First-principles data

1. BaZn2GaSn [I4mm]: GGA-PBEsol resistivity–mean free path product in the basal plane 17.47 10⁻¹⁶ Ω m², ρλ product along [001] 18.38 10⁻¹⁶ Ω m², Voigt-Reuss-Hill Poisson ratio ν_VRH 0.271, polycrystalline longitudinal sound velocity 3.720 km s⁻¹, transverse wave speed cT in a polycrystalline solid 2.086 km s⁻¹, Debye temperature ΘD from the average sound velocity 243.2 K
2. H6Rb2Si [#225]: GGA-PBEsol maximum zone-centre phonon frequency ω_max of the modelled cell 1746 1/cm, Voigt-Reuss-Hill Poisson ratio ν_VRH 0.262, polycrystalline longitudinal sound velocity 3.544 km s⁻¹, transverse wave speed cT in a polycrystalline solid 2.014 km s⁻¹, Debye temperature ΘD from the average sound velocity 275.3 K
3. AgAsY [#194]: MACE-MPA-0 (machine-learned potential) mean atomic volume 22 Å³ per atom
4. ordered In0.4Al0.6As [#119]: r²SCAN bulk modulus B0 69 GPa